First-principles data

crystal, case, theory, remark, passivation reaction energy (negative if exothermic) exchanging atoms with O2 molecules and N2 molecules (Fermi level at mid-gap of Al0.25Ga0.75N) [eV]
"O replacing a dangling-bond N atom whose back-bonds go to two Al and one Ga, near an interface of Si₃N₄ on polar Al₀.₂₅Ga₀.₇₅N", "at a depth of 1.0 Å in Al₀.₂₅Ga₀.₇₅N, measured from interface 2 between its N face (0001̄) and Si₃N₄", HSE06, one site in one model; not checked against measurements, -4.35